DFT results

- diffusion of the substitutional Ru–Al-vacancy pair along the Σ3 (112)[1-10] STGB of CsCl-type IrAl: DFT (r2SCAN) (remark: not checked against measurements; the defect's lowest form includes an antisite, and might come apart; not relaxed in its magnetic state) segregation energy relative to the same defect in bulk IrAl (negative = favourable) -0.56 eV